Computed values

HSE06 on r2SCAN geometries gives an In atom (with a share of the trapped electrons; neighbours O at 2.06, 2.20 and 2.25 Å; nearest metal Zn at 2.48 Å; 4.01 Å from the defect) at interstitial H (charge -1; as a hydroxyl; nearest metals Zn at 2.2 Å, Zn at 2.4 Å, In at 2.8 Å, Ga at 2.9 Å and Zn at 3.1 Å) in amorphous InGaZnO4 (a-InGaZnO4) (remark: such values missed their lab check, which had only other elements; a learned potential made the glass; metals trap two of the electrons, and in HSE06 such forms are almost never as stable as charge +1; includes a lasting rearrangement of the glass) a ¹¹⁵In NMR quadrupolar coupling parameter C_Q of -444 MHz and an EFG tensor asymmetry of 0.35.